Calculated properties

DFT (r2SCAN) run on CsTlTcFCl5 in Imm2 finished: average distance between Tl and its 12 nearest neighbours = 3.526 angstrom